{"compound": "adsorbate-free AlN(10-10)", "system": "ordered monolayer of the thiol C10H5F17S (R-SH → RS* + H*, R = 1H,1H,2H,2H-perfluorodecyl, H* on a surface anion), coverage 3.24 molecules nm⁻², 1 per surface cell", "method": "BEEF-vdW on rev-vdW-DF2 geometries", "remark": "this kind of calculation missed its lab check; such changes were mostly too negative", "change in work function after coating, taken as the vacuum-level step with band bending neglected [eV]": 0.75}
{"compound": "the reaction SiH3CH3* → SiH2CH3* + H* on Si-terminated PtSi(011) (axes b < a < c) precovered with 3.8 CH2CHCH2 per nm²", "system": "1.58 nm² cell", "method": "r2SCAN+rVV10//rev-vdW-DF2", "remark": "the same calculation in rev-vdW-DF2 missed its lab check on clean surfaces' barriers", "activation energy from the adsorbed reactant [eV]": 0.91, "E_TS − E(separately adsorbed products) [eV]": 1.36, "apparent activation energy relative to the gas-phase reactant [eV]": 0.52, "transition-state energy relative to that on the clean surface, both referenced to the gas phase [eV]": 0.62}